Calculated properties

We ran r2SCAN+rVV10 on a CuInP2S6-type monolayer of CuGaP2Se6 (uniform polarization reversal at fixed lattice, starting with the dipole pointing up, s is the path length over all atoms) (remark: not checked against measurements) and found that its electrostatic potential difference at s = 0.26 Å (top vacuum minus bottom vacuum) is 0.33 V, its electrostatic potential difference at s = 0.52 Å (top vacuum minus bottom vacuum) is 0.28 V, its electrostatic potential difference at s = 0.77 Å (top vacuum minus bottom vacuum) is 0.20 V, its electrostatic potential difference at s = 1.02 Å (top vacuum minus bottom vacuum) is 0.10 V and its electrostatic potential difference at s = 1.29 Å (top vacuum minus bottom vacuum) is 0.00 V.